DFT results

Crystal & Symmetry & Theory & Energy of formation [eV per atom] \\
\hline
ErPt2Si2 & P4/nmm & r2SCAN & -1.1 \\
Rb2Au2SnS4 & P-1 & r2SCAN+rVV10 & -0.8 \\
tetragonal Ra$_2$YCr$_3$O$_8$ & P4/mmm & r2SCAN+U & -2.7 \\
triclinic C$_{27}$H$_{26}$O$_5$S & P1 & r2SCAN+rVV10 & -0.2 \\